DFT results

According to r2SCAN+rVV10, silver bismuth tetraiodide in #74 has a mass that the first step gives off as I of 15.4 %. At the r2SCAN+rVV10 level, Cs6PtSeI2 in #11 shows a mass that the first step gives off as I of 19.2 %. According to r2SCAN+rVV10, Ba4SbI5 in Immm has a mass that the first step gives off as I of 9.7 %. According to r2SCAN+rVV10, MgZr2I6 in #164 has a mass that the first step gives off as I of 52.4 %. According to r2SCAN+rVV10, SrCaI3 in #36 has a mass that the first step gives off as I of 25.0 %. According to r2SCAN+rVV10, Mg2ZrI6 in P21/m has a mass that the first step gives off as I of 28.2 %. According to r2SCAN+rVV10, Ac6PtI10 in #2 has a mass that the first step gives off as I of 22.5 %. According to r2SCAN+rVV10, gamma-CsPbI3 in Pnma has a mass that the first step gives off as I of 35.2 %.